[DD-r2SCANH] C6H4BBrO2 in #15, under biaxial strain of -2.25% in the (001) plane, other dimensions fixed: computed E_g = 6.34 eV
[hybrid DFT (HSE06)] CoGaHfPd in #216: computed E_g = 0.00 eV
[DFT (PBEsol)] O8V2W in #35, +0.5% biaxial strain parallel to (001): computed E_g = 0.78 eV
[HSE06+D3] C6H4FNO in #4: computed E_g = 2.59 eV
[r2SCANh] La2O5Se in #39: computed E_g = 4.63 eV
[M06-SX] Ba6Bi2K3O3Sb in #12: computed E_g = 0.70 eV
[r2SCANh] AlGaSb2 in #115, P-4m2 chemical order, 22% hetero-pairs: computed E_g = 1.38 eV
[CAM-B3LYP] In7GaSe4S4 in P3m1, +1.5% uniaxial strain along [0001]: computed E_g = 3.89 eV